Crystal; Symmetry; Case; Method; Remark; Ionisation energy [eV]
Mo1 S6 Se2 W3; Cm; freestanding sheet, 2L; PBE+D3(BJ); doubtful; 4.8